compound  space group  functional  remark  HSE06 diffusion barrier for interstitial copper along the most favourable path [eV]
GaGeO₃  P3̄1m  a search for hops corrected in HSE06 (with a learned potential, which alone relaxed some or all structures)  -  0.221
LaGeSbO₆  P312  HSE06 (on a learned potential's structures, which DFT didn't relax again where its forces were small, with any size correction from that potential's own relaxations, and in HSE06's lattice)  -  0.538
Y2ScN3  P-3m1  HSE06 (on a learned potential's structures, which DFT didn't relax again where its forces were small, with any size correction from that potential's own relaxations, and in HSE06's lattice)  here with no correction for the supercell's size  0.273